Simulation summary

| compound | space group | theory | result |
|---|---|---|---|
| titanium tin oxide (TiSn2O6) | No. 136 | GW (G0W0 from r2SCAN) | theoretical bandgap 3.94 eV |
| Ca-Pd-Ga-Sn compound CaPdGaSn | No. 160 | r2SCAN | reflectance at 450 nm 39 %; reflectance at 550 nm 49 %; reflectance at 633 nm 58 %; reflectance at 650 nm 58 % |
| Cr-Rh-Ir compound CrRhIr2 | No. 40 | r2SCAN | largest sphere-integrated spin magnetisation 2.22 μB; stabilization energy of the best altermagnetic state over the best competing magnetic state -26 meV per magnetic atom |
| ZrNbAg | P4/nmm | r2SCAN | resistivity × MFP, worst axis 16.2 ×10⁻¹⁶ Ω m² |
| potassium plutonium tin sulfide (KPuSnS3) | No. 11 | HSE06 | theoretical bandgap 1.75 eV |
| BaCaBiH | P4/nmm | r2SCAN+rVV10 | E_f -0.93 eV/atom |
| Sc-Mg-Pd compound Sc2Mg2Pd | No. 139 | r2SCAN | electron occupation of the 3d subshell per scandium atom 1.9; Sc 3d-band center vs. E_F (occupied states) -1.70 eV; electron occupation of the 4d subshell per palladium atom 9.3; Pd 4d-band center vs. E_F (occupied states) -3.76 eV |
| V-Al compound V8Al3 | No. 12 | r2SCAN | mean Bader atomic volume of vanadium 13.6 Å³; mean Bader atomic volume of aluminum 14.2 Å³ |
| barium tantalum fluoride (BaTaF7) | No. 11 | r2SCAN | mean Bader atomic volume of barium 23.4 Å³; mean Bader atomic volume of tantalum 8.6 Å³; mean Bader atomic volume of fluorine 14.1 Å³ |
| sodium cobalt iron fluoride (Na2CoFeF8) | No. 65 | r2SCAN+U | nearest-neighbour Co–F distance 1.81 Å; nearest-neighbour Fe–F distance 1.87 Å; nearest-neighbour Na–F distance 2.20 Å |
| iron nickel silicide (FeNiSi) | No. 189 | HSE06 | theoretical bandgap 0.00 eV |
| lithium gadolinium selenide (LiGdSe2) | No. 166 | r2SCAN | E(VB) − E(VB−1) in the spin channel of the valence-band maximum 0.07 eV |